{"compound": "pristine (100) surface of TiN", "system": "MoCl5 adsorbed on a full inhibitor layer of butyltrihydroxysilane (bound by Si(nBu)(OH)3 → SiC4H11O3* + ½ H2; 5.6 per nm²), lateral cell area: 1.78 nm²", "method": "r2SCAN+rVV10", "remark": "the adsorbed precursor is ionized, so this holds only at about one per cell", "closest approach of the molecule's Mo to any inhibitor H atom [Å]": 2.98, "height of the precursor Mo atom above the topmost heavy atom of the undisturbed layer [Å]": 3.2, "Bader charge of the adsorbate [e]": -0.49}
{"compound": "bare Mo(110) surface", "system": "MoCl5 adsorbed on a full inhibitor layer of ethanol (bound by EtOH → C2H5O* + ½ H2; 5.9 per nm²), lateral cell area: 1.54 nm²", "method": "r2SCAN+rVV10", "remark": "the adsorbed precursor is ionized, so this holds only at about one per cell", "closest approach of the molecule's Mo to any inhibitor H atom [Å]": 2.81, "height of the precursor Mo atom above the topmost heavy atom of the undisturbed layer [Å]": 2.4, "Bader charge of the adsorbate [e]": -0.90}